DFT results

Crystal  Case  Theory  Remark  Principal ⁶³Cu hyperfine value (smallest in size) [MHz]  Principal ⁶³Cu hyperfine value (middle in size) [MHz]  Principal ⁶³Cu hyperfine value (largest in size) [MHz]  Core-polarization part of the isotropic ⁶³Cu hyperfine coupling [MHz]
Si  Cu_Si center, charge -2, spin 1/2, about Cs symmetry, nucleus: Cu with 4 Si at 2.27 to 2.31 Å, part of the defect, 2.31 Å from the atom with the most spin  HSE06  transition-metal guests' couplings missed their lab check; much of the isotropic part may be the PAW potential's error; the orbital term is left out, and may be large  -77.3  91.2  -139  -23.8